Computed values

According to GGA-PBE, Si substituting for Ga in GaIn3P4 [R3m, rhombohedral] (substituted fraction x = 1/4) has an a-axis length of 4.145 Å, a c-axis lattice parameter of 40.42 Å, a ⟨d⟩ from the doped site to its 4 NNs of 2.372 Å and a lattice volume change on a per-atom basis of 0.080 %.
At the r2SCAN+D3(BJ) level, SnSSe [P21/m] shows an a-axis length of 6.118 Å, a b-axis length of 3.745 Å, a c-axis lattice parameter of 6.473 Å and a β angle of the conventional unit cell of 90.60 degrees.
According to GGA-PBEsol, B substituting for C in ZrHfC2 [R-3m, rhombohedral] (substituted fraction x = 1/14) has an a-axis length of 3.288 Å, a c-axis lattice parameter of 16.10 Å, a ⟨d⟩ from the doped site to its 6 NNs of 2.367 Å and a lattice volume change on a per-atom basis of 0.712 %.
According to GGA-PBE, Mn3Ta3Sb2 [Pmm2, orthorhombic] has an a-axis length of 5.076 Å, a b-axis length of 5.208 Å, a c-axis lattice parameter of 5.044 Å, a ρ of 11.85 g cm⁻³, a mean NN distance of 2.603 Å and an average nearest-neighbor distance around Mn (CN = 2) of 2.533 Å.